Calculated properties

Task: estimate the CCSD(T)//ωB97X-D3(BJ) result for the gas-phase ion-pair dissociation e⁻ + AsOI2 → AsOI⁺ + I⁻ + e⁻ (remark: not checked against measurements).
Answer: thermodynamic energy threshold E_thr at 0 K 6.84 eV

Task: estimate the r²SCAN result for a pair of H atoms occupying interstitial sites in Al (Fm-3m) (supercell size: 108 sites).
Answer: H–H interatomic distance (most energetically favourable geometry identified) 1.99 Å

Task: estimate the r²SCAN result for zirconium-on-silicon-site plus silicon monovacancy pair in Zr2Si (I4/mcm) (remark: this method missed its lab check on diffusion in compounds).
Answer: effective defect formation energy in the stoichiometric compound at 300 °C 5.37 eV

Task: estimate the rev-vdW-DF2 result for an ordered monolayer of the phosphonic acid C18H39O3P (R-PO(OH)2 → RPO3H* + H*, R = octadecyl, H* on a surface anion) on clean (001) surface of monoclinic HfO2 (remark: this kind of calculation missed its lab check; at one density or more, protons moved, so the layer isn't quite the equation's product; at one density or more, includes a rearrangement of the surface).
Answer: surface coverage giving the lowest energy per molecule, out of 2.53 and 3.79 2.53 molecules/nm²

Q: What does HSE06 give for free-standing InSe monolayer with an In adatom (remark: such sites, shapes and spins missed their lab check)?
A: The net spin polarization N_↑ − N_↓ in the +1 charge state is 0.0 Bohr magnetons and the net spin polarization N_↑ − N_↓ in the -1 charge state is 0.0 Bohr magnetons.

Q: What does B2GP-PLYP-D3(BJ)//ωB97X-D3(BJ) give for SiO(OH)2 → SiO(OH) + OH (gas phase) (remark: not checked against measurements)?
A: The bond cleavage energy at 0 K is 5.35 eV.

Task: estimate the r2SCAN+rVV10 result for the perovskite compound NaTaO3 (coherent (001) layer, biaxial misfit strain um = -1%, Pnma phase) (remark: not checked against measurements).
Answer: average bond length at the Na sites 2.489 Å, shortest Na–X bond (X = any bonded atom) 2.346 Å, Na-site ECoN 7.5, max. Na displacement from ideal site 0.16 Å, average bond length at the Ta sites 1.974 Å and shortest Ta–X bond (X = any bonded atom) 1.969 Å

Q: What does HSE06 (partly with r2SCAN force constants) + T-matrix and Boltzmann transport give for C_P in InP (defect charge -1, carrier-phonon scattering not included) (remark: the same calculation in r2SCAN missed its lab check on dopants that give free carriers; the defect's scattering is probably a little low)?
A: The kL (300 K, defect conc. 1e17 cm⁻³) is 71.7 W/m-K, the lattice thermal conductivity at 300 K for a defect concentration of 1 × 10¹⁸ cm⁻³ is 71.1 W/m-K, the phononic thermal conductivity at 300 K with 1 × 10¹⁹ defects per cubic centimetre is 66.5 W/m-K, the κph (T = 300 K, N_def = 1 × 10²⁰ cm⁻³) is 46.1 W/m-K and the κph (T = 300 K, n_def = 1 × 10²¹ cm⁻³) is 21.9 W/m-K.

Q: What does HSE06 (relaxed in HSE06) give for F on O's site in amorphous In-Ga-Zn oxide (In:Ga:Zn = 2:3:1) (at an O site originally bonded to Ga at 1.87 Å, In at 2.12 Å, In at 2.14 Å) (remark: a learned potential made the glass; not checked against measurements; one site in one model; includes a lasting rearrangement of the glass)?
A: The Ec − ε(+1/-1) is -0.21 eV.

Q: What does r²SCAN give for a freestanding [100]-oriented nanowire, 0.46 nm in diameter, of Mo2N (I4_1/amd) (modeled as a periodic Mo4N2 cell of 6 atoms) (remark: magnetic here, unlike the bulk, perhaps spuriously)?
A: The average relaxation-induced bond strain with respect to the ideal as-cut geometry is -0.5 % and the greatest width of the nanowire between atomic centres is 2.8 Å.

Q: What does r2SCAN+rVV10 give for a shorted capacitor of tetragonal (P4mm) PbTiO3 (001) between SrO-ended SrRuO3(001) electrodes (17 cation planes thick, ending in TiO2, cubic perovskite SrRuO3 strained to fit the film, abrupt single-domain model, with Zr in place of all the outermost cations at its top interface) (remark: not checked against measurements; sensitive to spin; a band edge is near the Fermi level in r2SCAN+rVV10, so carriers may spill into the film; carriers spilled into the film in r2SCAN+rVV10, so barriers and fields reflect a pinned band edge, not the interface; such voltages were far off in lab checks, mostly with the wrong sign)?
A: The built-in bias Vbi (TE minus BE electron barrier, D = 0) is -0.14 V.

Q: What does LDA give for w-AlN with 12.5% Si and 4.17% compensating vacancies on the cation sublattice (fully relaxed, single Al40Si6N48 SQS)?
A: The static dielectric constant perpendicular to c at fixed strain is 8.28 and the static dielectric constant parallel to c at constant strain, ε∥^S is 9.93.

Task: estimate the r2SCAN-D4//ωB97X-D3(BJ) result for the gas-phase ion-pair dissociation e⁻ + MoSF4 → MoSF3⁺ + F⁻ + e⁻ (remark: not checked against measurements).
Answer: thermodynamic energy threshold E_thr at 0 K 9.82 eV

Task: estimate the rev-vdW-DF2 with spin-orbit coupling result for a 5-layer stack of MoS2 in AbA BcB CaC AbA CaC stacking (sites labeled bottom to top, uppercase for anions and lowercase for cations) (remark: not checked against measurements).
Answer: calculated band gap 0.88 eV

Task: estimate the r²SCAN result for a Ga atom (bonded to 4 O; 3.84 Å from the defect) at an O vacancy holding one H (charge +1; as H on metal; the missing O was bonded to 1 Ga and 2 Zn; nearest metals Zn at 1.8 Å, Zn at 2.6 Å, Ga at 3.5 Å, Zn at 3.6 Å and Zn at 3.6 Å) in amorphous InGaZnO4 (remark: not checked against measurements; a learned potential made the glass; includes a lasting rearrangement of the glass; without the cell's charged background, about 0.2 eV higher per unit of positive charge; with the core hole its sign may differ).
Answer: initial-state Ga 1s core-level binding energy shift relative to the Ga average in the defect-free film -0.23 eV and defect-induced initial-state shift in the Ga 1s binding energy of the same atom -0.20 eV

Q: What does transition-state theory on r2SCAN+rVV10 give for MoCl5 adsorbed on a full inhibitor layer of butylphosphonic acid (bound by BuPO3H2 + OH* → PC4H10O3* + H2O; 5.6 per nm²) on Cu2O(100) with 5.6 bridging OH per nm² (a model of copper's native oxide) (1.43 nm² cell) (remark: not checked against measurements; the adsorbed precursor is ionized, so this holds only at about one per cell; with estimated vibrations)?
A: The Arrhenius E_des for intact molecular desorption at 400 °C is 0.71 eV, the log10(ν_des / s⁻¹) for desorption of the intact molecule at 400 °C is 16.5, the base-10 logarithm of the rate constant for desorption of the intact molecule in s⁻¹ at 250 °C is 9.7, the base-10 logarithm of the rate constant for desorption of the intact molecule in s⁻¹ at 400 °C is 11.2 and the base-10 logarithm of the rate constant for desorption of the intact molecule in s⁻¹ at 550 °C is 12.2.

Q: What does DD-r2SCAN give for the V_O–V_O complex in beta-Ga2O3 (C2/m) (O sites: CN = 3 to Ga, d_avg = 1.91 Å, and CN = 4 to Ga, d_avg = 2.01 Å, M = 1 μB (q = +3), 0 μB (q = +2), metastable at q = +2) (remark: one charge is never the lowest (negative U); the pair isn't bound at some charges; the host also self-traps holes; such barriers missed their lab check, and real ones can be far lower)?
A: The classical activation energy for hole capture at charge +2, from the CC diagram is 0.34 eV and the Marcus barrier for hole capture in charge state +2 is 0.20 eV.

Q: What does rev-vdW-DF2 give for an ordered monolayer of the silanetriol C18H40O3Si (O-H* + R-Si(OH)3 → O-Si(OH)2R* + H2O, R = octadecyl) on 4H-SiC(0001), with one OH on each top Si atom (packing density 4.88 molecules/nm², 2 per supercell) (remark: on the hexagonally stacked one of this polytype's two terraces; the silanes aren't cross-linked)?
A: The number of gauche dihedrals in the tail chains is 0 per cell, the mean count of surface attachment bonds is 1 per molecule and the average adsorbate–substrate bond length d(Si–O) is 1.69 Å.

Task: estimate the r2SCAN+rVV10 result for Ta_5 cluster adsorbed on Ir(111) (lowest-energy isomer identified, without surface reaction) (remark: this method missed its lab check; rests on an intact structure that is metastable against reacting with the surface).
Answer: energy cost of splitting off one atom as an isolated adatom -0.12 eV

Q: What does ωB97X-D3(BJ) give for gaseous Mo(tBu)F5⁻ (doublet, anion of: (tert-butyl)pentafluoromolybdenum)?
A: The largest fluorine–molybdenum–fluorine bond angle is 170 deg.

Q: What does harmonic transition-state theory on rev-vdW-DF2 give for the step in which adsorbed CH3 and adsorbed O react to give adsorbed CH2 and adsorbed OH on Ru(10-11) (remark: this method missed its lab check on barriers)?
A: The 200 °C forward rate constant per site at unit coverages, log10(k/s⁻¹) is -0.3, the 300 °C forward rate constant per site at unit coverages, log10(k/s⁻¹) is 2.0, the 400 °C forward rate constant per site at unit coverages, log10(k/s⁻¹) is 3.6 and the log10 kb (s⁻¹ per site, unit coverages) at 300 °C is 4.6.

Q: What does rev-vdW-DF2//r2SCAN+rVV10 give for the reaction O-Hf(NEtMe)(OH)2* + H2O → O-Hf(OH)3* + HNEtMe (co-reactant's ligand exchange; following O-H* + Hf(NEtMe)4 → O-Hf(NEtMe)3* + HNEtMe and then O-Hf(NEtMe)3* + H2O → O-Hf(NEtMe)2(OH)* + HNEtMe and then O-Hf(NEtMe)2(OH)* + H2O → O-Hf(NEtMe)(OH)2* + HNEtMe; the grafted Hf is bonded to one O and one OH of the surface) on α-cristobalite SiO2(101) terminated by 4.9 non-geminal single silanol groups per nm² (1.63 nm² surface cell) (remark: not checked against measurements)?
A: The pre-reaction adsorption energy, negative when bound is -0.61 eV, the reaction energy from separated reactants to separated products is -0.53 eV, the E(adsorbed products) − E(separated reactants), before desorption is -1.50 eV and the ΔE_des of the gaseous product is 0.96 eV.

Task: estimate the RPBE + harmonic transition-state theory on rescaled r2SCAN geometries and vibrations result for Ar_i migration in NiAl (Pm-3m) (remark: not checked against measurements; the small cell strains the interstitial, raising its energy; the small cell strains the saddle, raising its energy; most of the impurity would be trapped at vacancies, so a measured diffusivity would be lower).
Answer: log10 diffusivity (m²/s, T = 100 °C) -8.9, log10 diffusivity (m²/s, T = 400 °C) -8.1, log10 diffusivity (m²/s, T = 800 °C) -7.8, activation energy for diffusion from the Arrhenius slope at 400 °C 0.13 eV and log₁₀[D₀/(m² s⁻¹)] at 400 °C -7.2

Task: estimate the harmonic transition-state theory on r2SCAN+rVV10//rev-vdW-DF2 result for dissociation of adsorbed CH3CHCH2N(CH3)CH3 into CH3CHCHN(CH3)CH3* and H* on Al-terminated θ-CuAl2(001) (remark: the same calculation in rev-vdW-DF2 missed its lab check on barriers).
Answer: log10(kf/s⁻¹) at 200 °C -0.2, log10(kf/s⁻¹) at 300 °C 2.3, log10(kf/s⁻¹) at 400 °C 4.1 and log10 kb (s⁻¹ per site, unit coverages) at 300 °C 4.5